Compound; Symmetry; Method; Result
In2Ga2TeS5; Cm, no. 8; HSE06+D3(BJ); cell volume per atom 23.0 Å^3/atom
Ca2Pd3Ag; R-3m, no. 166; r²SCAN; "DOS within ~0.2 eV of E_F 0.380 states/eV per atom; free-carrier plasma energy averaged over all directions 4.462 eV; Drude plasma frequency for light polarized in the basal plane 4.341 eV; ω_p ∥ c 4.694 eV; directionally averaged resistivity–mean free path product 16.56 10⁻¹⁶ Ω m²; resistivity–mean free path product in the basal plane 17.38 10⁻¹⁶ Ω m²"